{"formula": "Cu4OS", "sg": "P-43m", "xc": "PBEsol", "lattice parameter a [angstrom]": 4.533, "ρ [g/cm³]": 5.387, "mean nearest-neighbour distance [angstrom]": 1.876}